DFT results

- (310) monoclinic Nb2O3 surface [#15]: r2SCAN meta-GGA surface energy 1.80 J/m²
- (111) tetragonal Mn2ZnGa surface [#123]: r2SCAN meta-GGA surface energy 1.31 J/m²